| compound | symmetry | theory | remark | net magnetic moment μ [μ_B/atom] |
|---|---|---|---|---|
| TiTa2Nb2 | I4/mmm, #139 | PBEsol | - | 0.00 |
| La2HfO5 | Pnma, #62 | r2SCAN | - | 0.00 |
| Cu2Cd3Cl8 | C2/m | r²SCAN+rVV10 | - | 0.00 |
| Sr5Bi3 | P6_3/mcm, #193 | r²SCAN+rVV10 | the magnetic order is undecided | 0.12 |